Calculated properties

Q: What does r²SCAN+rVV10 give for the (11-20) surface of hexagonal CdSe (CdSe-terminated, with CdSe beneath)?
A: The out-of-plane displacement of outer cadmium atoms (positive away from the slab centre) is -0.53 Å and the out-of-plane displacement of outer selenium atoms (positive away from the slab centre) is 0.18 Å.